Calculated properties

Q: What does SevenNet-l3i5 (machine-learned potential) give for Mg2Sc2Pd (I4/mmm) (remark: without LO-TO splitting)?
A: The highest phonon wavenumber at q = 0 (without LO–TO splitting) is 205 cm-1.